Q: What does LAK give for Si at the Ru site in a Ru(0001)-electrode stack of amorphous Al2O3 (in the electrode's outer plane at interface 1, at a site bonded to 1 O + 9 Ru, 10.5×10¹³ per cm²) (remark: one site in one model; not checked against measurements)?
A: The formation energy E_f with E_F set by the electrode (Si and hcp Ru references) is -1.55 eV.

Task: estimate the LAK result for substitutional Cl_O in an a-HfO2/a-SiO2 stack between TiN(001) electrodes with an O excess of 1.7 nm⁻² (11.3 Å from the electrode's outer plane at interface 1 (with the amorphous HfO2) and 0.9 Å from the boundary between the oxides, in the amorphous HfO2, at a site bonded to 3 Hf, 8.6×10¹³ per cm²) (remark: one site in one model; includes a wider rearrangement of the stack; a lone defect's would differ; not checked against measurements).
Answer: formation energy with E_F at the electrode Fermi level, relative to Cl2 and O2 molecules 2.87 eV